At the transition-state theory on r2SCAN+rVV10 level, the reaction Ru(tmm)(CO)3 → Ru(tmm)(CO)2* + CO* (Ru(tmm)(CO)3 = tricarbonyl(trimethylenemethane)ruthenium) at a full inhibitor layer of (dimethylamino)trimethylsilane (bound by SiMe3(NMe2) → SiC5H14N* + ½ H2; 1.9 per nm²) on bare Ru(0001) (1.57 nm² cell, gas at 10 Pa) (remark: not checked against measurements; from a constrained structure, not a true saddle; the inhibitors move aside, over an unknown barrier; the top may be a constrained point on the way into the layer; with estimated vibrations) shows a log10 of the net rate per site in s⁻¹, ignoring competing reactions (150 °C) of -10.4, a log10 of the net rate per site in s⁻¹, ignoring competing reactions (250 °C) of -8.8 and a log10 of the net rate per site in s⁻¹, ignoring competing reactions (350 °C) of -7.6.

According to transition-state theory on ωB97M-V//r2SCAN+rVV10, the reaction O-H* + SiH3Cl → O-SiH2Cl* + H2 on amorphous SiO2 with 4.1 OH per nm² (1.45 nm² cell, gas at 10 Pa) (remark: r2SCAN+rVV10 missed its lab check on sticking probabilities; one patch of a glass that a learned potential made; the slab has a lower form; with estimated vibrations) has a log10 of the net rate per site in s⁻¹, ignoring competing reactions (150 °C) of -8.8, a log10 of the net rate per site in s⁻¹, ignoring competing reactions (250 °C) of -7.0, a log10 of the net rate per site in s⁻¹, ignoring competing reactions (350 °C) of -5.8 and a log10 of the net rate per site in s⁻¹, ignoring competing reactions (450 °C) of -4.9.